formula & space group & case & method & remark & result \\
\hline
Si & P63/mmc & (0001) I2 intrinsic stacking fault, with a periodicity of 51 Å & TASK on r²SCAN geometries & not checked against measurements; a shift away from the gap comes only from the repetition & calculated narrowing of the energy gap Eg -0.021 eV; VBM shift relative to the perfect crystal -0.020 eV; conduction band offset relative to the perfect crystal (positive upward) 0.001 eV \\
Σ33 (554)[1-10] symmetric tilt grain boundary in bcc W & - & - & r²SCAN & - & shortest W–W interatomic distance 2.42 Å \\
4H-SiC & - & Sb_C center, 4H, on C(h), q = 0, 2S = 1 & PBEsol (partly with r²SCAN force constants) + T-matrix & not checked against measurements; leaves out scattering by the defect's spin or reorientation; from a small supercell, whose images affect the defect strongly; sensitive to a small gap between the defect's levels & resonance frequency for phonon scattering 2.2 THz \\
wet-etch step in which HF in water breaks the Al-O bond of the Al2O3 cluster model AlF2(H2O)-OAl(OH)2(H2O) & - & 1 M etchant, 3 more waters treated explicitly, bond from the metal to the incoming group forms first & r²SCAN-D4/SMD//B3LYP-D4 & this method missed its lab check; the change with temperature is unreliable; the metal has fewer neighbors than in many solids, so may react far more easily than its film; the metal may hold too few waters; ωB97M-V's barriers on metals are below measured ones; forms with a further bridge, which can be much lower, were left out & log₁₀(k_TST/s⁻¹) per bond (80 °C, [etchant] = 1 M) 8.8 \\
AgCa & Cmcm & - & r²SCAN + spin-orbit coupling & not checked against measurements & (ħω_p,a)² 19.3 eV²; b-axis Drude plasma energy squared 21.3 eV²; ħ²ω_p² (Drude, E ∥ c) 35.5 eV² \\
a-Al2O3 with 7.2 F/nm² & - & reaction Al(Me2amd)* + F* + H(Me2amd)(g) → Al(Me2amd)2* + HF(g) (Me2amd = N,N'-dimethylacetamidinate) at a top Al atom (originally bonded to 2 O and 2 F), in-plane supercell area: 1.11 nm2 & HSE06-D3(BJ)//r²SCAN+rVV10 & not checked against measurements; crowded by its periodic images; one patch of a glass that a learned potential made; the surface is metastable, as it has a lower form & reaction energy of the ligand's uptake 0.48 eV \\
first transition state in the aqueous cleavage of the Si-H bond of SiH(SiH3)2-H (a cluster model of silicon) by HF2⁻ & - & 3 further explicit waters, etchant at 1 mol/L, associative path; at this point: Si-F forms and 2 H transfers & ωB97M-V/SMD//B3LYP-D4 & - & WBI of the Si–H bond to the leaving group 0.92; IAO charge on the central Si atom 0.41 e; IAO atomic charge on the departing H atom -0.15 e; WBI of the forming Si–F bond 0.19 \\
neutral He atom interacting with a neutral Li atom in vacuum & - & positive sign corresponds to δ+ on Li, lowest electronic state obtained & scalar-relativistic r²SCAN & - & dipole moment μ at an interatomic distance of 0.25 Å 1.21 D; dipole moment μ at an interatomic distance of 0.3 Å 0.33 D; dipole moment μ at an interatomic distance of 0.35 Å -0.15 D; dipole moment μ at an interatomic distance of 0.4 Å -0.53 D; dipole moment μ at an interatomic distance of 0.45 Å -0.88 D; dipole moment μ at an interatomic distance of 0.5 Å -1.19 D \\